First-principles data

formula, symmetry, theory, result
LuBiCl6 (lutetium bismuth chloride), Pmn21, r2SCAN+rVV10, theoretical Eg 3.5 eV
LiGaSi (lithium gallium silicide), P63mc, DFT (r2SCAN), density 3.59 g/cm^3; atomization energy per atom 3.27 eV/atom; density of states at the Fermi energy 0.02 per eV per atom
Ca2Al2O5, Ima2, hybrid DFT (HSE06), cell volume per atom 11 Å³ per atom
Ba3In2O5Cl2, I4/mmm, DFT (r2SCAN), O p character of the valence band edge 92 %
Sb2(HPO3)3, P-1, r2SCAN+rVV10, ΔEf -1.6 eV/atom
Sc3GeB, Cmmm, DFT (r2SCAN), density 4.11 g/cm^3; formation energy with respect to competing phases 223 meV per atom; atomization energy per atom 4.97 eV/atom
Cs2Mg3S4 (cesium magnesium sulfide), C222, hybrid DFT (HSE06), ΔEf -1.5 eV/atom
TlBaO2Br, Cmcm, hybrid DFT (HSE06), ΔEf -1.6 eV/atom
β-Li2TiO3, C2/c, DFT (r2SCAN), compression modulus 119 GPa
η-carbide Nb4Ni2C, -, r2SCAN+rVV10, net magnetic moment μ 0.0 Bohr magnetons per atom
Th2Ti2Fe15 intermetallic, R-3m, DFT (r2SCAN), cell volume per atom 15 Å³ per atom
NaMnF3 (sodium manganese fluoride), P1, hybrid DFT (HSE06), ΔEf -2.9 eV/atom
NaAl(SO4)2, C2/m, G0W0 with spin-orbit coupling, theoretical Eg 9.7 eV
LuOCl, P4/nmm, DD-r2SCANH with spin-orbit coupling, theoretical Eg 7.3 eV
CsCuCl2 (cesium copper chloride), R-3m, hybrid DFT (HSE06), theoretical Eg 4.6 eV
LiMnAlAs2 (lithium manganese aluminum arsenide), P-4m2, "r2SCAN linear response, Monte Carlo", Néel point calculated by the linear-response method 452 K